LiInI4 [P-3m1] by PBE+D3(BJ) => average DOS within approximately ±0.4 eV of the Fermi level 0.659 states/eV per atom
Fe [Im-3m], spins alternating (001) planes by RPBE => average DOS within approximately ±0.4 eV of the Fermi level 2.474 states/eV per atom, maximum local spin moment 0.714 μ_B [experiment: Fe (Im-3m): ordered moment 2.18 μB (for Fe, spin moment, 3d plus 4s, neutron diffraction)]
Ru<sub>2</sub>Sr<sub>3</sub>O<sub>5</sub>Br<sub>2</sub> [I4/mmm], +3% biaxial strain in the (001) plane by DFT (PBE) => average DOS within approximately ±0.4 eV of the Fermi level 0.648 states/eV per atom
HfZrCrN<sub>3</sub> [P3m1] by DFT (PBE) => average DOS within approximately ±0.4 eV of the Fermi level 0.277 states/eV per atom, maximum local spin moment 2.268 μ_B
Mn<sub>2</sub>NiS<sub>4</sub> [Fd-3m] by DFT (PBEsol) => average DOS within approximately ±0.4 eV of the Fermi level 0.533 states/eV per atom, DOS spin polarization near E<sub>F</sub> -18.28 %, maximum local spin moment 2.420 μ_B
ZnFe<sub>3</sub>Na<sub>4</sub>As<sub>4</sub> [Pmm2], -0.5% uniaxial strain along [100] by DFT (PBE) => average DOS within approximately ±0.4 eV of the Fermi level 0.618 states/eV per atom, DOS spin polarization near E<sub>F</sub> -29.94 %, maximum local spin moment 2.561 μ_B, strain energy per atom 0.059 meV/atom, stress along the uniaxial loading direction (positive for tension) -0.257 GPa
ReMo<sub>3</sub>S<sub>8</sub> [P-6m2], +3% biaxial strain in the (0001) plane by DFT (PBE) (remark: doubtful) => average DOS within approximately ±0.4 eV of the Fermi level 0.253 states/eV per atom, DOS spin polarization near E<sub>F</sub> 19.56 %
ReMo<sub>2</sub>WS<sub>8</sub> [Pmm2], +1.5% uniaxial strain along [001] by optB88-vdW => average DOS within approximately ±0.4 eV of the Fermi level 0.244 states/eV per atom, strain energy per atom 2.159 meV/atom, stress along the uniaxial loading direction (positive for tension) 2.468 GPa
Mn<sub>2</sub>Hf [P6<sub>3</sub>/mmc] by DFT (PBEsol) => average DOS within approximately ±0.4 eV of the Fermi level 1.300 states/eV per atom
Si<sub>3</sub>C<sub>2</sub>Ge [Cm], -2.4% biaxial strain in the (001) plane by DFT (PBEsol) (remark: doubtful) => average DOS within approximately ±0.4 eV of the Fermi level 0.149 states/eV per atom, strain energy per atom 12.24 meV/atom, mean in-plane stress (negative in compression) -5.065 GPa
Pt<sub>2</sub>GeSi [Pmc2<sub>1</sub>], +1.5% uniaxial strain along [010] by DFT (LDA) => average DOS within approximately ±0.4 eV of the Fermi level 0.262 states/eV per atom, strain energy per atom 1.654 meV/atom, stress along the uniaxial loading direction (positive for tension) 2.609 GPa
Co<sub>3</sub>FeS<sub>8</sub> [R-3], +2% biaxial strain in the (0001) plane by PW91 => average DOS within approximately ±0.4 eV of the Fermi level 0.416 states/eV per atom, DOS spin polarization near E<sub>F</sub> 64.05 %, maximum local spin moment 0.876 μ_B
GaSiGe2 [P1], P1 order with 50% unlike pairs by PBE+D3(BJ) (remark: doubtful) => average DOS within approximately ±0.4 eV of the Fermi level 0.338 states/eV per atom
NiCoLi<sub>2</sub>O<sub>4</sub> [I-4m2] by DFT (PBEsol) => average DOS within approximately ±0.4 eV of the Fermi level 0.539 states/eV per atom, DOS spin polarization near E<sub>F</sub> -31.01 %, energy difference with respect to the Imma (form 1) structure 71.86 meV/atom
δ-MoN [P6<sub>3</sub>mc], +1.5% uniaxial strain along [0001] by DFT (PBE) => average DOS within approximately ±0.4 eV of the Fermi level 0.427 states/eV per atom, stress along the uniaxial loading direction (positive for tension) 8.823 GPa
VNb<sub>2</sub>N<sub>3</sub> [C2/m] by DFT (PBEsol) => average DOS within approximately ±0.4 eV of the Fermi level 0.296 states/eV per atom
Al<sub>2</sub>TiLa<sub>3</sub>O<sub>9</sub> [Cmmm], +0.8% biaxial strain in the (001) plane by DFT (PBEsol) => average DOS within approximately ±0.4 eV of the Fermi level 0.259 states/eV per atom, DOS spin polarization near E<sub>F</sub> 33.76 %, maximum local spin moment 0.625 μ_B, strain energy per atom 1.442 meV/atom, mean in-plane stress (negative in compression) 2.859 GPa
NiMn [Amm2], +1% uniaxial strain along [010] by DFT (PBEsol) (remark: doubtful: the average over energy may be far from the value at the Fermi level itself, and can even change the other way) => average DOS within approximately ±0.4 eV of the Fermi level 1.261 states/eV per atom
MoWN<sub>2</sub> [P-6m2], P-6m2 order with 62% unlike pairs by DFT (PBE) => average DOS within approximately ±0.4 eV of the Fermi level 0.556 states/eV per atom, energy difference ΔE with respect to the P-6m2 arrangement having 25% dissimilar-atom pairs 3.204 meV/atom
TiMo2C3 [P-6m2], +4.5% biaxial strain in the (0001) plane, other dimensions held by DFT (PBEsol) => average DOS within approximately ±0.4 eV of the Fermi level 0.495 states/eV per atom
W<sub>2</sub>Ta<sub>2</sub>S<sub>7</sub>Se [P3m1] by DFT (PBE) => average DOS within approximately ±0.4 eV of the Fermi level 0.323 states/eV per atom
NiMnS<sub>2</sub> [Fd-3m] by rVV10 (remark: doubtful) => average DOS within approximately ±0.4 eV of the Fermi level 0.582 states/eV per atom, DOS spin polarization near E<sub>F</sub> 4.80 %, maximum local spin moment 3.413 μ_B
NbTaO<sub>4</sub> [P-42<sub>1</sub>m] by DFT (PBE) => average DOS within approximately ±0.4 eV of the Fermi level 0.458 states/eV per atom
Sr3CdIrO6 [R-3c], -1.6% biaxial strain in the (0001) plane by DFT (LDA) (remark: doubtful) => average DOS within approximately ±0.4 eV of the Fermi level 0.367 states/eV per atom, DOS spin polarization near E<sub>F</sub> -19.67 %, strain energy per atom 5.192 meV/atom